According to transition-state theory on optB88-vdW//r2SCAN+rVV10, the reaction HfCl4 → HfCl3* + Cl* at a full inhibitor layer of C6H6 (bound by C6H6 → C6H5* + ½ H2; 2.7 per nm²), less one molecule per cell, on clean (110) surface of tungsten (1.48 nm² cell, gas at 10 Pa) (remark: not checked against measurements; from a constrained structure, not a true saddle; with estimated vibrations) has a k_B T² d ln k/dT for the reaction from the adsorbed state at 250 °C of 0.13 eV, a log10(k/s⁻¹) from the adsorbed state at 250 °C of 11.9, a log10 of the backward rate constant (s⁻¹) at 250 °C of 12.1 and a log10(r_fwd / s⁻¹) per site at 250 °C, reverse reaction neglected of 4.1.
At the transition-state theory on rev-vdW-DF2//r2SCAN+rVV10 level, the reaction CoCp(CO)2 → Co(C5H5)(CO)* + CO* (CoCp(CO)2 = dicarbonyl(cyclopentadienyl)cobalt) at a full inhibitor layer of aniline (bound by aniline → C6H6N* + ½ H2; 1.9 per nm²) on clean (0001) surface of ruthenium (1.57 nm² cell, gas at 10 Pa) (remark: not checked against measurements; its electronic state is in doubt; with estimated vibrations) shows a k_B T² d ln k/dT for the reaction from the adsorbed state at 250 °C of 0.49 eV, a log10(k/s⁻¹) from the adsorbed state at 250 °C of 8.4, a log10 of the backward rate constant (s⁻¹) at 250 °C of 3.5 and a log10(r_fwd / s⁻¹) per site at 250 °C, reverse reaction neglected of 4.2.
At the transition-state theory on rev-vdW-DF2//r2SCAN+rVV10 level, the reaction Ru(tmm)(CO)3 → Ru(tmm)(CO)2* + CO* (Ru(tmm)(CO)3 = tricarbonyl(trimethylenemethane)ruthenium) at a full inhibitor layer of diethyl sulfide (bound by Et2S → C4H9S* + ½ H2; 2.7 per nm²), less one molecule per cell, on clean (111) surface of copper (1.48 nm² cell, gas at 10 Pa) (remark: not checked against measurements; the inhibitors move aside, over an unknown barrier; with estimated vibrations) shows a k_B T² d ln k/dT for the reaction from the adsorbed state at 250 °C of 0.44 eV, a log10(k/s⁻¹) from the adsorbed state at 250 °C of 8.8, a log10 of the backward rate constant (s⁻¹) at 250 °C of 6.3 and a log10(r_fwd / s⁻¹) per site at 250 °C, reverse reaction neglected of -2.1.
At the transition-state theory on rev-vdW-DF2//r2SCAN+rVV10 level, the reaction N-H* + Ru(cymene)(chd) → N-Ru(cymene)(chd·H)* (Ru(cymene)(chd) = (1,3-cyclohexadiene)(p-cymene)ruthenium) at a full inhibitor layer of acetic acid (bound by AcOH + NH2* → C2H3O2* + NH3; 4.3 per nm²) on amorphous Si3N4 with 4.3 NH2 and 4.3 NH per nm² (1.16 nm² cell, gas at 10 Pa) (remark: not checked against measurements; a spectator ligand has slipped on or left its metal; its edge-sharing tetrahedra may be unusually reactive; one patch of a glass that a learned potential made; the slab has a lower form; with estimated vibrations) shows a k_B T² d ln k/dT for the reaction from the adsorbed state at 250 °C of 2.94 eV, a log10(k/s⁻¹) from the adsorbed state at 250 °C of -14.1, a log10 of the backward rate constant (s⁻¹) at 250 °C of 6.1 and a log10(r_fwd / s⁻¹) per site at 250 °C, reverse reaction neglected of -21.8.
According to transition-state theory on optB88-vdW//r2SCAN+rVV10, the reaction O-H* + Hf(OtBu)4 → O-Hf(OtBu)3* + tBuOH (Hf(OtBu)4 = tetrakis(tert-butoxo)hafnium) at a full inhibitor layer of (dimethylamino)trimethylsilane (bound by SiMe3(NMe2) + H* → SiC3H9* + C2H7N; 2.8 per nm²) on a-SiO2 (4.1 OH/nm²) (1.45 nm² cell, gas at 10 Pa) (remark: not checked against measurements; from a constrained structure, not a true saddle; one patch of a glass that a learned potential made; the slab has a lower form; with estimated vibrations) has a k_B T² d ln k/dT for the reaction from the adsorbed state at 250 °C of 2.23 eV, a log10(k/s⁻¹) from the adsorbed state at 250 °C of -12.8 and a log10 of the reactive sticking coefficient at 250 °C of -23.1.
At the transition-state theory on optB88-vdW//r2SCAN+rVV10 level, the reaction Mo(C6H6)2 → C12H11Mo* + H* (by C-H scission, on the surface's metal atoms) at a full inhibitor layer of bis(dimethylamino)dimethylsilane (bound by SiMe2(NMe2)2 → SiC4H12N* + C2H6N*; 1.1 per nm²), less one molecule per cell, on clean TiN (100) facet (1.78 nm² cell, gas at 10 Pa) (remark: not checked against measurements; its electronic state is in doubt; with estimated vibrations) shows a k_B T² d ln k/dT for the reaction from the adsorbed state at 250 °C of 1.47 eV, a log10(k/s⁻¹) from the adsorbed state at 250 °C of -1.4 and a log10 of the backward rate constant (s⁻¹) at 250 °C of 3.6.
According to transition-state theory on rev-vdW-DF2//r2SCAN+rVV10, the reaction MoO2(acac)2 → MoO2(acac)* + acac* (MoO2(acac)2 = bis(acetylacetonato)dioxomolybdenum) on a-TiO2 (4.1 OH/nm²) (1.46 nm² cell, gas at 10 Pa) (remark: this method missed its lab check on sticking probabilities; a higher saddle may lie on the way; a lower, reacted state exists; an unconfirmed saddle; an upper limit; one patch of a glass that a learned potential made) has a k_B T² d ln k/dT for the reaction from the adsorbed state at 250 °C of 0.69 eV, a log10(k/s⁻¹) from the adsorbed state at 250 °C of 5.5, a log10 of the backward rate constant (s⁻¹) at 250 °C of 5.5 and a log10(r_fwd / s⁻¹) per site at 250 °C, reverse reaction neglected of 2.6.
At the transition-state theory on HSE06-D3(BJ)//r2SCAN+rVV10 level, the reaction O-H* + MoF6 → O-MoF5* + HF (with that O pulled off the surface) on a-HfO2 (6.7 OH/nm²) (1.19 nm² cell, gas at 10 Pa) (remark: r2SCAN+rVV10 missed its lab check on sticking probabilities; a higher saddle may lie on the way; a lower path may exist; includes a rearrangement of the surface; one patch of a glass that a learned potential made; other bonds change too; with estimated vibrations) shows a k_B T² d ln k/dT for the reaction from the adsorbed state at 250 °C of 0.80 eV and a log10(k/s⁻¹) from the adsorbed state at 250 °C of 4.7.